DFT results

YPt4In2 in I4/mmm
functional: r²SCAN
formation energy from the elements: -0.77 eV atom⁻¹

SrGeO2 in Pbcm
functional: r²SCAN
formation energy from the elements: -2.32 eV atom⁻¹

Co2O(AsO4) in C2/c
functional: r2SCAN+U
net spin moment: 0.00 Bohr magnetons per atom

Mg₂TiVN₄ in R-3m, double counting: following, bands: r2scan, kelvin: 600
functional: r2SCAN+DMFT at 600 K, paramagnetic
charge gap of the paramagnetic DMFT solution: 0.0 eV
correlation-induced mass enhancement calculated with DMFT: 1.48
linear specific-heat coefficient γ (DMFT, per f.u.): 11.5 mJ/(mol K²)
largest long-lived local moment along one axis in paramagnetic DMFT: 0.42 μ_B
largest instantaneous local magnetic moment along one axis from DMFT: 1.65 μ_B

ScZnPS in P3m1
functional: r2SCAN+rVV10
ρ_calc: 3.76 g/cm^3
ΔE vs. competing phases: 27 meV/atom
atomization energy per atom: 4.45 eV atom⁻¹

CsMoO₃F in P-42₁m
functional: GGA-PBEsol
average volume per atom: 16.3 Å3/atom

Bi2O3 in Fdd2, no spin
functional: r²SCAN
ρ_calc: 8.74 g/cm^3
atomization energy per atom: 3.75 eV atom⁻¹
experimental value: Bi2O3 (P21/c): cohesive energy 1735.6 kJ/mol (298 K, enthalpy of atomisation at 298.15 K); Bi2O3 (monoclinic, P21/c): density 9.2 g/cm³

CsRb₂In₆ in Imma
functional: r²SCAN
net spin moment: 0.00 Bohr magnetons per atom